{"formula": "zirconium silicide (Zr₃Si)", "sg": "P4₂/n", "xc": "r2SCAN", "cell volume per atom [Å³ per atom]": 21}
{"formula": "tungsten chromium aluminum carbide (WCr₃Al₂C₂)", "sg": "P3m1", "xc": "PBE", "N(E) within ~0.2 eV of EF [states/eV per atom]": 0.781}